HSE06 + SOC gives Sr₂MgSbAs (Cmc2₁, orthorhombic) a Seebeck coefficient S (undoped, DOS scattering, 900 K) of -512 μV/K.

DFT (r2SCAN) predicts that A15 V₃Au (temperature: 300 K) has a cubic anharmonic force as a percentage of the harmonic force at classical thermal displacements of 13, a percentage share of four-phonon interactions in the scattering of heat-conducting phonons of 4 and a percentage of lattice thermal conductivity from wave-like tunnelling of 1.

r2SCAN+rVV10 and r2SCAN predicts that ordered ZnTe₀.₅Se₀.₅ (I-42d, tetragonal) has an effective e_33 along the optimum direction of 0.02 C/m2, a longitudinal piezoelectric d constant maximised over direction of 0.3 pC/N, a max. shear d coefficient of 0.6 pC/N, an absolute value of the hydrostatic piezoelectric modulus d_h of 0.0 pC/N, a maximum longitudinal piezoelectric voltage coefficient g_33* of 3.1 mV m/N and a max. thickness-mode k² of 0.0 %.

DFT (r2SCAN) gives BiPtAlO6 (P-31c) (at 600 K) an a-axis lattice thermal conductivity of a single 100 nm grain of 5.5 W/(m·K), a lattice thermal conductivity along the b axis within a single 100 nm grain of 5.5 W/(m·K) and a grain-interior phonon thermal conductivity parallel to c at 100 nm grain size of 6.0 W/(m·K).

DFT (r2SCAN) gives L21 Co₂FeAl (temperature: 300 K) a cubic anharmonic force as a percentage of the harmonic force at classical thermal displacements of 12, a percentage share of four-phonon interactions in the scattering of heat-conducting phonons of 9 and a percentage of lattice thermal conductivity from wave-like tunnelling of 1.

DFT (r2SCAN) predicts that SrCa₂CuF₈ (P-1, triclinic) has a specific heat at constant volume at 298 K of 0.683 J/g·K.

DFT (r2SCAN) predicts that ilmenite-type CuVO₃ (R-3, rhombohedral) has a one-dimensional root-mean-square displacement of oxygen at 0 K of 5.5 pm, a one-dimensional root-mean-square displacement of oxygen at 300 K of 8.2 pm, a one-dimensional root-mean-square displacement of vanadium at 0 K of 3.8 pm, a one-dimensional root-mean-square displacement of vanadium at 300 K of 7.0 pm, a one-dimensional root-mean-square displacement of copper at 0 K of 4.5 pm and a one-dimensional root-mean-square displacement of copper at 300 K of 9.0 pm.

r2SCAN+rVV10 predicts that K₂AgSb (Cmcm, orthorhombic) (temperature: 300 K) has a cubic anharmonic force as a percentage of the harmonic force at classical thermal displacements of 26, a percentage share of four-phonon interactions in the scattering of heat-conducting phonons of 14 and a percentage of lattice thermal conductivity from wave-like tunnelling of 9.

r2SCAN+U and HSE06 predicts that Rb₂Na₄Co₂O₅ (P4₂/mnm, tetragonal) has a static k value of 12.

hybrid DFT (HSE06) predicts that LiErGe (P-62m, hexagonal) has an equilibrium electron-hole pair density of the undoped crystal at 300 K of 4.5e+19 cm⁻³, an equilibrium electron-hole pair density of the undoped crystal at 600 K of 7.1e+19 cm⁻³ and an equilibrium electron-hole pair density of the undoped crystal at 900 K of 1.1e+20 cm⁻³.

hybrid DFT (HSE06) gives AgAlS₂ (R3m, rhombohedral) an electronic dielectric constant of 6.36, a refractive index of 2.52, a double refraction of 0.191, a normal-incidence reflectivity from ε_∞ of 0.187 and a clamped-ion polarisability of 11.3 Å³ per formula unit. Experimentally, AgAlS2 (chalcopyrite, I-42d) has a refractive index of 2.3.

r2SCAN + SOC predicts that holes in Rb₂PtAs₂ (Cmcm, orthorhombic) (remark: The undoped crystal's own electrons and holes change the coefficient by 10 μV/K or more up to 10¹⁹ per cm³ at 600 K and up to 10²⁰ at 900 K, and the second set's often at heavier doping and lower temperature too. Those values, of which some even have their sign reversed, hang on the gap, and on giving electrons and holes the same relaxation time. r2SCAN usually makes a gap too narrow. HSE06 gives these bands a gap of 1.15 eV) has a largest ratio of power factor to scattering time at 300 K of 27 ×10¹⁰ W/(m K² s), a largest ratio of power factor to scattering time at 600 K of 36 ×10¹⁰ W/(m K² s) and a largest ratio of power factor to scattering time at 900 K of 40 ×10¹⁰ W/(m K² s).